Calculated properties

We ran DD-PBE0 on HSE06 geometries on La on Hf's site next to Mg on Hf's site in HfO2 (Pca21) (charge 0, spin 1/2, about C1 symmetry, nucleus: Hf with 7 O at 2.03 to 2.26 Å, 2.11 Å from the atom with the most spin) (remark: the electron may be partly the host's own; the isotropic part lacks core polarization) and found that its isotropic ¹⁷⁷Hf hyperfine coupling a is -19.9 MHz and its axial ¹⁷⁷Hf hyperfine coupling b (A∥ = a + 2b) is -0.72 MHz.